Simulation summary

HSE06 with spin-orbit coupling where it matters, averaged at 300 K, over all directions predicts that InO [No. 139] has an average effective mass of holes with the HSE06 hybrid functional of 0.37 mₑ.
HSE06 with spin-orbit coupling where it matters, averaged at 300 K, over all directions gives BaCdPF [No. 129] an average effective mass of holes with the HSE06 hybrid functional of 0.76 mₑ.
HSE06 with spin-orbit coupling where it matters, averaged at 300 K, over all directions predicts that Ba4P2O [No. 64] has an average effective mass of holes with the HSE06 hybrid functional of 0.89 mₑ.